| compound | system | theory | remark | barrier for the wall to step through the defect (easier direction) [eV] | barrier for the wall to step through the defect (harder direction) [eV] | highest overall climb for the wall to pass the defect (easier direction) [eV] | highest overall climb for the wall to pass the defect (harder direction) [eV] |
|---|---|---|---|---|---|---|---|
| H⁺ bound to O at the 180° (100) domain wall in orthorhombic Pca2_1 HfO2 | with the tetragonal pattern reversed and the polar layers in register, charge +1, defect at (0.25, 0.75, 0.25) of the non-polar parent's cell, 3-fold O site, one defect per 51 Å² of wall, wall moving with oxygen crossing the cation plane | LDA on r²SCAN+rVV10 geometries | not checked against measurements; uncorrected for its images' field, which can attract the wall | 0.013 | 0.219 | 0.474 | 0.489 |
| 180° domain wall on (010) in ferroelectric orthorhombic Pca2_1 Hf0.5Zr0.5O2 with Mg substituted for Hf at the wall | Pbca-like DW, reversed tetragonal mode, in-register polar layers, c-layered cations, q = -2, defect at nonpolar parent position (0, 0, 0), ADW = 53 Å² per defect, DW motion via the through-cation-plane O path | LDA on r²SCAN+rVV10 geometries | not checked against measurements; uncorrected for its images' field, which can attract the wall | 0.851 | 0.910 | 0.879 | 0.910 |
| Zr in place of Nb at the 180° domain wall on (11-20) in R3c LiNbO3 | the Y wall, charge -1, defect at (0, 0, 0) of the non-polar parent's rhombohedral cell, one defect per 82 Å² of wall | r²SCAN+rVV10 | not checked against measurements; uncorrected for its images' field, which can attract the wall | 0.123 | 0.123 | 0.286 | 0.286 |
| Ta in place of Ti at the 180° domain wall on (100) in tetragonal BaTiO3 | with a and b clamped to SrTiO3, charge +1, defect at (0.5, 0.5, 0.5) of the non-polar parent's cell, one defect per 65 Å² of wall, wall moving held flat | HSE06 on r²SCAN+rVV10 geometries | not checked against measurements; uncorrected for its images' field, which can attract the wall; may not be converged with the cell's length | 0.280 | 0.280 | 0.420 | 0.420 |
| 180° domain wall on (010) in ferroelectric orthorhombic Pca2_1 Hf0.5Zr0.5O2 with Sm substituted for Hf at the wall | Pbca-like DW, reversed tetragonal mode, in-register polar layers, c-layered cations, q = -1, defect at nonpolar parent position (0, 0, 0), ADW = 53 Å² per defect, DW motion via the through-cation-plane O path | PBEsol on r²SCAN+rVV10 geometries | not checked against measurements; uncorrected for its images' field, which can attract the wall | 0.773 | 0.834 | 0.809 | 0.863 |
| Gd in place of Hf at the 180° domain wall on (010) in polar orthorhombic (Pca21) Hf0.5Zr0.5O2 | with the tetragonal pattern reversed and the polar layers in register, which is locally Pbca, cations ordered in planes that alternate along c, charge -1, defect at (0, 0, 0) of the non-polar parent's cell, one defect per 53 Å² of wall, wall moving with oxygen crossing the cation plane | r²SCAN on r²SCAN+rVV10 geometries | not checked against measurements; uncorrected for its images' field, which can attract the wall | 0.859 | 0.907 | 0.859 | 0.907 |
| N vacancy at the 180° domain wall on (21-30) in wurtzite AlN | IDB*, 1 kink/2½ cells, kinks shift with the DW step, ε_biaxial = +2% ⊥ polar axis, q = +1, 1 defect/82 Å² of DW | r²SCAN+rVV10 | not checked against measurements; uncorrected for its images' field, which can attract the wall | 0.514 | 0.515 | 1.027 | 1.055 |
| O in place of N at the 180° domain wall on (10-10) in wurtzite AlN | the zigzag inversion boundary IDB*, at -2% biaxial strain across the polar axis, charge +1, one defect per 92 Å² of wall, wall moving held flat | HSE06 on r²SCAN+rVV10 geometries | not checked against measurements; uncorrected for its images' field, which can attract the wall | 3.530 | 3.784 | 3.929 | 3.976 |